Simulation summary

L10 CoPt (P4/mmm), (101) face, 8.7 Å thick film by PBE -> net spin moment 1.14 μB per atom
baddeleyite TiO2, (100) face, 4.7 Å thick film by r2SCAN -> electron affinity (EA) 5.15 eV; vs measured: TiO2 (rutile, P42/mnm): electron affinity 4 eV (single crystal, vacuum-reduced n-type, derived using Au work function 4.9 eV, Au Schottky barrier height)